| formula | system | method | remark | ⁶⁷Zn isotropic hf coupling [MHz] | ⁶⁷Zn hyperfine coupling A_xx (smallest-magnitude principal value) [MHz] | intermediate-magnitude principal value of the ⁶⁷Zn hyperfine tensor [MHz] | principal ⁶⁷Zn hyperfine coupling constant of largest magnitude [MHz] |
|---|---|---|---|---|---|---|---|
| amorphous Ga-Zn oxide (Ga:Zn = 1:2) | Zn atom (neighbours O at 1.92, 1.94, 1.99 and 2.05 Å; nearest metal Zn at 2.72 Å; 4.99 Å from the defect) at an O vacancy holding one H (charge 0; as H on metal; the missing O was bonded to 1 Ga and 3 Zn; nearest metals Ga at 1.7 Å, Zn at 2.0 Å, Zn at 2.8 Å, Zn at 3.1 Å and Ga at 3.5 Å) | DFT (r2SCAN) | not checked against measurements; a learned potential made the glass; the structure isn't a minimum in HSE06; it may ionize in a larger cell; the isotropic part lacks core polarization; this form is never the stable one in HSE06 | 20.5 | 20.1 | 20.3 | 21.2 |
| amorphous Ga-Zn oxide (Ga:Zn = 1:1) | Zn atom (neighbours O at 1.93, 2.02 and 2.02 Å; nearest metal Zn at 2.65 Å; 1.85 Å from the defect) at an O vacancy holding one H (charge 0; as H on metal; the missing O was bonded to 1 Ga and 3 Zn; nearest metals Zn at 1.8 Å, Ga at 1.9 Å, Zn at 1.9 Å, Zn at 2.0 Å and Zn at 3.7 Å) | LAK on r2SCAN geometries | not checked against measurements; a learned potential made the glass; it may ionize in a larger cell; the isotropic part lacks core polarization; this form is never the stable one in HSE06 | 365 | 353 | 353 | 389 |